Calculated properties

intact O site in the near-interface region of amorphous Al2O3 on SnO(001), 1.5 Å into the amorphous Al2O3 from interface 2, total charge +1, reaction: O-H → H on another O, sought towards the channel's middle / HSE06+D3(BJ) (remark: one path at one site in one model; not checked against measurements) / forward barrier height: 1.61 eV / reverse barrier: 1.78 eV / energy change of the reaction (products minus reactants): -0.18 eV
amorphous In-Ga-Zn oxide (In:Ga:Zn = 1:2:1), Ga atom (bonded to 5 O; to 6 O without the defect; 3.73 Å from the defect) at interstitial H (charge -1; as a hydroxyl; nearest metals Zn at 2.3 Å, Zn at 2.4 Å, Zn at 2.6 Å, Ga at 2.8 Å and Ga at 3.5 Å) / LAK on r2SCAN geometries (remark: such values missed their lab check; a learned potential made the glass; metals trap two of the electrons, and in HSE06 such forms are almost never as stable as charge +1; includes a lasting rearrangement of the glass) / C_Q(⁷¹Ga): 14.8 MHz
reaction cyclo[CCCCHCH]* → CCHCHCC* on Al-terminated D023-ZrAl3(110) / r2SCAN+rVV10//rev-vdW-DF2 (remark: the same calculation in rev-vdW-DF2 missed its lab check) / activation energy (Ea) relative to the adsorbed reactant state: 0.97 eV
the reaction Mo((CH3)3CN)2(N(CH3)2)2* → Mo((CH3)3CN)2(N(CH3)2)* + N(CH3)2* on Mo(110) precovered with 4.6 CO per nm², 1.75 nm² cell / harmonic transition-state theory on rev-vdW-DF2 (remark: this method missed its lab check on clean surfaces' barriers; may be too fast, as any rise to the separated fragments isn't counted) / log10 of the rate constant of the forward reaction in s⁻¹ at 200 °C: 5.8 / log10 of the rate constant of the forward reaction in s⁻¹ at 300 °C: 7.1 / log10 of the rate constant of the forward reaction in s⁻¹ at 400 °C: 8.0